Simulation summary

Q: What does SG4 give for a gallium-on-silicon substitution (site 3 of 5) in Sn6GeSi5 [Pm] (1 in 10) (remark: doubtful: it includes the strain energy of another functional's geometry)?
A: The substitution energy E_sub is -0.14 eV.

Task: estimate the DFT (r2SCAN) result for Co substituting for Ni in HfNi4Au [F-43m] (1 in 16).
Answer: substitution energy E_sub 0.56 eV

Task: estimate the DFT (r2SCAN) result for a gold-on-nickel substitution in Co4NiAg3 [Pmm2] (1 in 4).
Answer: substitution energy E_sub -0.13 eV

Q: What does r2SCAN+SOC give for an iodine-on-tellurium substitution in Ir2AuTe4 [Fd-3m] (1 in 32) (remark: doubtful: it includes the strain energy of another functional's geometry)?
A: The substitution energy E_sub is 0.64 eV.

Q: What does DFT (r2SCAN) give for a zinc-on-aluminum substitution (next to 8 Al and 4 Nb) in Ti2NbAl5 [I4/mmm] (1 in 25)?
A: The substitution energy E_sub is 0.12 eV.

Task: estimate the DFT (LDA) result for a bromine-on-tellurium substitution in ordered MoSe1.5Te0.5 [P-6m2] (1 in 6) (remark: doubtful: it includes the strain energy of another functional's geometry).
Answer: substitution energy E_sub -0.12 eV

Task: estimate the r2SCAN+D3(BJ)-ATM result for a bismuth-on-tellurium substitution (site 4 of 4) in ordered ZnSe0.5Te0.5 [P3m1] (1 in 12) (remark: doubtful: it includes the strain energy of another functional's geometry).
Answer: substitution energy E_sub 2.10 eV

Task: estimate the hybrid DFT (HSE06) result for a silver-on-cadmium substitution (site 2 of 2) in MgCd2Te3 [Cc] (1 in 12).
Answer: substitution energy E_sub 1.90 eV

Task: estimate the DFT (PBEsol) result for a vanadium-on-titanium substitution (6-fold site) in Ti3NiGe2Si2 [Pm] (1 in 12).
Answer: substitution energy E_sub 0.49 eV

Q: What does r2SCAN+rVV10 give for a sulfur-on-tellurium substitution (site 6 of 7) in Mo3VSeTe7 [P3m1] (1 in 21)?
A: The substitution energy E_sub is -1.13 eV.

Q: What does PET-OMat-S (machine-learned potential) give for a titanium-on-tantalum substitution in TaVRh6 [P4/mmm] (1 in 4)?
A: The substitution energy E_sub is -0.23 eV.

Task: estimate the DFT (r2SCAN) result for a cadmium-on-gallium substitution in AuCu2GaTe4 [I-42m] (1 in 4).
Answer: substitution energy E_sub 0.48 eV